A 2D sheet of Se₁₂Ta₇ [C2/m, #12] (number of layers: 1) was studied in r2SCAN+D3(BJ), where its energy of cleavage equals 0.51 J m⁻². A neutral C vacancy (site 3 of 5) in MgC5P2H16O9Cl2 [P-1] (70-atom cell, from the pure elements) was studied in r2SCAN+D3(BJ), where its E_form equals 0.86 eV. A 2D sheet of Nb₂Pt₂SSe₃Te₄ was studied in LDA (remark: doubtful: the cells may differ in a second way, such as a distortion that only some of them made, so their differences needn't come from the stated change), where its DOS within ~0.4 eV of EF equals 0.498 states/eV per atom. The (1 0 0) surface of TiSi (titanium monosilicide) [Cmmm, #65] (9.0 Å thick) was studied in r2SCAN+rVV10 (remark: doubtful: it includes the strain energy of another functional's geometry), where its γ_surf equals 1.86 J m⁻². AlS₂Sn [I4/mcm, #140] was studied in PBEsol (remark: without LO-TO splitting), where its ω_max(Γ) equals 472 cm-1. Within HSE06, neutral W on the Nb site (site 2 of 4) in Nb₄W₃ [P1, #1] (supercell of 35 atoms) is found to have a DOS within ~0.4 eV of EF of 0.657 states/eV per atom. Within SevenNet-0+D3(BJ) (machine-learned potential), KNaO [Cmmm, #65] is found to have a mean atomic volume of 20.1 Å3/atom. The (100) surface of ScBiO3 [P21/c] (13.0 Å film) was studied in r2SCAN, where its γ_surf equals 0.53 J m⁻². The (100) surface of CdHg3ZnTe5 [Imm2] (9.1 Å film) was studied in HLE16, where its electron affinity (EA) equals 5.16 eV. Within HISS, the (010) surface of FeSbSe [P21/c] (9.0 Å film) is found to have a calculated band gap Eg of 0.42 eV. Within SG4, the (101) surface of SrBe2N2 [I4/mcm] (8.9 Å film) is found to have a γ_surf of 1.35 J m⁻². A Cd dopant on an Al site (14-fold site) in Al₃PtRu₂ [Cmmm, #65] (1 out of 12) was studied in HSE06, where its energy of substitution equals 3.30 eV. Ir substituting for V (site 1 of 2) in monoclinic InVO4 [C2/m] (1 in 4) was studied in LDA, where its calculated energy gap between occupied and unoccupied states equals 0.533 eV. The (1 0 1) surface of Al₃Ru₂Zn [P4/mmm, #123] (8.7 Å thick) was studied in r2SCAN, where its average nearest-neighbour interatomic distance equals 2.503 Å, its slab thickness between the outermost nuclei equals 7.912 Å and its minimum distance between any two atoms equals 2.467 Å. Within LDA, neutral As on the Ga site (site 6 of 6) in As₆Ga₆InSb [Cm, #8] (supercell size: 42 atoms, reference: pure elements) (remark: doubtful: it includes the strain energy of another functional's geometry) is found to have an E_form of 1.76 eV. Within PET-OMat-S (machine-learned potential), AlCu₃Nb₂ [P6₃/mmc, #194] is found to have an elastic stiffness coefficient c44 of 80.80 GPa, a ν_VRH of 0.299, a longitudinal sound speed in the polycrystalline material of 5.777 km/s, a transverse acoustic velocity vT in polycrystalline form of 3.095 km/s and a Debye temperature ΘD from the average sound velocity of 424.7 K.